- Mn2Ru4SbAs (P4/mmm, tetragonal): MACE-MPA-0 (machine-learned potential) volume 14.5 Å³/atom
- VNi2Si3 (P-4m2, tetragonal): r2SCAN+SOC density of states within about 0.4 eV of the Fermi level 0.590 states/eV per atom
- Ti2Ge (P63/mmc), (10-10) surface, 11.6 Å film: HSE06 hybrid DFT (remark: doubtful) work function 4.00 eV
- Cs2RbAsF6 (Fm-3m, cubic), In_As center, sublattice concentration 1/4: DFT-LDA calculated widest gap near the Fermi level 3.656 eV, calculated gap between filled and empty levels 3.656 eV
- LaYSc2Zn2In2 (P-4m2, tetragonal): r2SCAN meta-GGA formation energy -0.40 eV/atom
- BaIrRhGa5 (C2/m, monoclinic): HSE06 hybrid DFT density of states within about 0.4 eV of the Fermi level 0.360 states/eV per atom, energy of mixing from BaIr2Ga5 and BaRh2Ga5 in the Immm structure -1.252 meV/atom
- MgInSnBi (P4mm, tetragonal): DFT (PBEsol) density of states within about 0.2 eV of the Fermi level 0.470 states/eV per atom
- Au2In3 (P-3m1, trigonal): vdW-DF3-opt2 density of states within about 0.4 eV of the Fermi level 0.380 states/eV per atom
- NbAu2(10-10) slab (P6/mmm, hexagonal), d_slab = 4.0 Å: HSEsol+SOC (remark: doubtful: it includes the strain energy of another functional's geometry) surface energy 2.22 J/m2
- Sc2FeSiSn (C2/m, monoclinic), neutral Fe_Si center, 30-atom supercell: DFT (PBEsol) density of states within about 0.4 eV of the Fermi level 0.735 states/eV per atom, spin polarisation near the Fermi level -1.74 %, net spin moment of the cell 3.309 μB, largest spin moment on one atom 1.615 μB
- PdZn3 (I4/mmm, tetragonal), neutral V_Zn center (site 1 of 2), supercell size: 36 atoms, chemical potential limit: Zn-rich: DFT (PBEsol) formation energy 1.09 eV
- WVO4(100) slab (Pmn21, orthorhombic), d_slab = 7.0 Å: HSE06 hybrid DFT largest spin moment on one atom 1.651 μB